HSE gives N on O's site next to a vacancy of Ga in beta-Ga2O3 in C2/m (charge +3, spin 1/2, on the Ga site with 4 O at a mean 1.84 Å and the O site with 3 Ga at a mean 1.91 Å, about Cs symmetry, nucleus: O with 3 Ga at 1.86 to 1.92 Å, 3.89 Å from the atom with the most spin) a ¹⁷O A-tensor eigenvalue of smallest magnitude of -6.37 MHz, an intermediate-magnitude principal value of the ¹⁷O hyperfine tensor of -6.38 MHz, a principal component of A(¹⁷O) with the largest absolute value of -10.8 MHz and an A_iso^core(¹⁷O) of 0.98 MHz.
HSE gives N incorporated on the O sublattice in rutile SnO₂ (charge 0, spin 1/2, about C2v symmetry, nucleus: O with 3 Sn at 2.05 to 2.08 Å, 3.21 Å from the atom with the most spin, mean of 2 alike) a ¹⁷O A-tensor eigenvalue of smallest magnitude of 1.95 MHz, an intermediate-magnitude principal value of the ¹⁷O hyperfine tensor of 2.09 MHz, a principal component of A(¹⁷O) with the largest absolute value of 2.81 MHz and an A_iso^core(¹⁷O) of -0.36 MHz.
HSE gives Mg incorporated on the Si sublattice next to N incorporated on the O sublattice in α-quartz SiO₂ in P3₂21, #154 (charge +2, spin 1/2, about C1 symmetry, nucleus: O with 1 N at 1.47 Å, 1 Si at 1.70 Å and 1 Mg at 2.00 Å, 1.47 Å from the atom with the most spin) a ¹⁷O A-tensor eigenvalue of smallest magnitude of 4.35 MHz, an intermediate-magnitude principal value of the ¹⁷O hyperfine tensor of 6.09 MHz, a principal component of A(¹⁷O) with the largest absolute value of -28.5 MHz and an A_iso^core(¹⁷O) of 6.65 MHz.
HSE gives a vacancy on the O sublattice in α-Al₂O₃ (charge +1, spin 1/2, about C2 symmetry, nucleus: O with 4 Al at 1.87 to 1.96 Å, 3.25 Å from the atom with the most spin, mean of 2 alike) a ¹⁷O A-tensor eigenvalue of smallest magnitude of -19.4 MHz, an intermediate-magnitude principal value of the ¹⁷O hyperfine tensor of -19.5 MHz, a principal component of A(¹⁷O) with the largest absolute value of -33.3 MHz and an A_iso^core(¹⁷O) of 3.21 MHz.
HSE gives F incorporated on the O sublattice next to the F interstitial in monoclinic InGaZnO₄ in P2/m, #10 (Ga and Zn ordered in rows, charge +1, spin 1/2, on the O site with 2 Ga and 2 Zn at a mean 1.99 Å, about C1 symmetry, nucleus: O with 1 Ga at 1.81 Å and 2 Zn at 2.11 to 2.13 Å, with the most spin) a ¹⁷O A-tensor eigenvalue of smallest magnitude of 29.0 MHz, an intermediate-magnitude principal value of the ¹⁷O hyperfine tensor of 29.9 MHz, a principal component of A(¹⁷O) with the largest absolute value of -208 MHz and an A_iso^core(¹⁷O) of 68.8 MHz.
HSE predicts that C incorporated on the O sublattice in monoclinic ZrO₂ in P2₁/c, #14 (charge +3, spin 1/2, on the O site with 3 Zr at a mean 2.09 Å, about C1 symmetry, nucleus: O with 4 Zr at 2.11 to 2.32 Å, 4.22 Å from the atom with the most spin) has a ¹⁷O A-tensor eigenvalue of smallest magnitude of -4.63 MHz, an intermediate-magnitude principal value of the ¹⁷O hyperfine tensor of -4.71 MHz, a principal component of A(¹⁷O) with the largest absolute value of -11.0 MHz and an A_iso^core(¹⁷O) of 1.53 MHz.
HSE predicts that a vacancy on the O sublattice in zircon-type HfSiO₄ (charge +1, spin 1/2, about Cs symmetry, nucleus: O with 1 Si at 1.63 Å and 2 Hf at 2.14 to 2.22 Å, 3.47 Å from the atom with the most spin, mean of 2 alike) (remark: this charge is never the stable one) has a ¹⁷O A-tensor eigenvalue of smallest magnitude of -3.46 MHz, an intermediate-magnitude principal value of the ¹⁷O hyperfine tensor of -3.58 MHz, a principal component of A(¹⁷O) with the largest absolute value of -11.2 MHz and an A_iso^core(¹⁷O) of 1.85 MHz.
HSE gives C incorporated on the N sublattice next to a vacancy on the O sublattice in sinoite (Si₂N₂O) (charge +2, spin 1/2, about C1 symmetry, nucleus: O with 2 Si at 1.61 to 1.63 Å, 2.77 Å from the atom with the most spin) a ¹⁷O A-tensor eigenvalue of smallest magnitude of -15.5 MHz, an intermediate-magnitude principal value of the ¹⁷O hyperfine tensor of -15.6 MHz, a principal component of A(¹⁷O) with the largest absolute value of -25.4 MHz and an A_iso^core(¹⁷O) of 2.19 MHz.
HSE gives Co on Hf's site in monoclinic HfO2 in P21/c (charge +2, spin 3/2, about C1 symmetry, nucleus: O with 3 Hf at 2.13 to 2.20 Å, 2.9 Å from the atom with the most spin) (remark: a lower, rearranged state exists; the ground state is unsure) a ¹⁷O A-tensor eigenvalue of smallest magnitude of 22.9 MHz, an intermediate-magnitude principal value of the ¹⁷O hyperfine tensor of 23.4 MHz, a principal component of A(¹⁷O) with the largest absolute value of -96.3 MHz and an A_iso^core(¹⁷O) of 34.0 MHz.
HSE gives La incorporated on the Zr sublattice in monoclinic ordered Hf₀.₅Zr₀.₅O₂ in Pc, #7 (polar orthorhombic phase, Hf and Zr in alternate (001) planes, charge 0, spin 1/2, about C1 symmetry, nucleus: O with 1 Hf at 2.08 Å, 1 O at 2.08 Å, 1 Zr at 2.12 Å and 1 La at 2.32 Å, with the most spin) (remark: a lower, rearranged state exists) a ¹⁷O A-tensor eigenvalue of smallest magnitude of 26.9 MHz, an intermediate-magnitude principal value of the ¹⁷O hyperfine tensor of 27.7 MHz, a principal component of A(¹⁷O) with the largest absolute value of -234 MHz and an A_iso^core(¹⁷O) of 74.8 MHz.
HSE predicts that As on O's site in wurtzite ZnO in P63mc (charge +1, spin 1, about C1 symmetry, nucleus: O with 4 Zn at 1.92 to 1.99 Å, 3.31 Å from the atom with the most spin) has a ¹⁷O A-tensor eigenvalue of smallest magnitude of -3.62 MHz, an intermediate-magnitude principal value of the ¹⁷O hyperfine tensor of -3.77 MHz, a principal component of A(¹⁷O) with the largest absolute value of -16.0 MHz and an A_iso^core(¹⁷O) of 3.35 MHz.
HSE predicts that Mg incorporated on the Ti sublattice in rutile TiO₂ (charge -1, spin 1/2, about Cs symmetry, nucleus: O with 3 Ti at 1.93 to 1.99 Å, 2.72 Å from the atom with the most spin, mean of 2 alike) (remark: this charge is never the stable one) has a ¹⁷O A-tensor eigenvalue of smallest magnitude of -2.07 MHz, an intermediate-magnitude principal value of the ¹⁷O hyperfine tensor of -2.33 MHz, a principal component of A(¹⁷O) with the largest absolute value of -18.6 MHz and an A_iso^core(¹⁷O) of 4.46 MHz.
HSE predicts that Al incorporated on the Si sublattice next to the O interstitial in beta-Si₃N₄ in P6₃/m, #176 (charge 0, spin 1/2, about C1 symmetry, nucleus: O with 1 N at 1.44 Å and 1 Al at 1.99 Å, part of the defect and with the most spin) has a ¹⁷O A-tensor eigenvalue of smallest magnitude of 37.4 MHz, an intermediate-magnitude principal value of the ¹⁷O hyperfine tensor of 40.1 MHz, a principal component of A(¹⁷O) with the largest absolute value of -206 MHz and an A_iso^core(¹⁷O) of 70.5 MHz.
HSE predicts that a vacancy on the Ti sublattice in tetragonal SrTiO₃ (charge -3, spin 1/2, about C1 symmetry, nucleus: O with 2 Ti at 1.88 to 2.05 Å and 2 Sr at 2.58 to 2.60 Å, 2.79 Å from the atom with the most spin) (remark: this charge is never the stable one; some of the distortion may be the host's own) has a ¹⁷O A-tensor eigenvalue of smallest magnitude of -0.08 MHz, an intermediate-magnitude principal value of the ¹⁷O hyperfine tensor of 0.69 MHz, a principal component of A(¹⁷O) with the largest absolute value of -9.07 MHz and an A_iso^core(¹⁷O) of 2.27 MHz.
HSE gives F incorporated on the O sublattice next to Mg incorporated on the In sublattice in bixbyite In₂O₃ (charge +1, spin 1/2, on the In site with 6 O at a mean 2.18 Å, about C1 symmetry, nucleus: O with 4 In at 2.14 to 2.30 Å, 2.7 Å from the atom with the most spin) a ¹⁷O A-tensor eigenvalue of smallest magnitude of 2.31 MHz, an intermediate-magnitude principal value of the ¹⁷O hyperfine tensor of 2.68 MHz, a principal component of A(¹⁷O) with the largest absolute value of -41.5 MHz and an A_iso^core(¹⁷O) of 12.6 MHz.